Within r²SCAN, cleavage fracture on a (111) plane decorated with Mn_Co substitutional defects in cubic cobalt disilicide (Fm3̄m, #225) (fluorite prototype, 2.05 Mn/nm² or 1 per 4 primitive cells in the plane, uncharged cell, cleavage between planes with d = 1.53 Å, Si outermost on both fracture surfaces) (remark: not checked against measurements) is found to have a relaxed ΔW_sep per Mn atom (bulk-to-surface E_seg, negative if embrittling) of -0.39 eV, a relative shift of the relaxed separation work from the pure-crystal value of -3.8 % and a Griffith work of fracture after relaxation (both fracture surfaces together) of 3.23 J/m².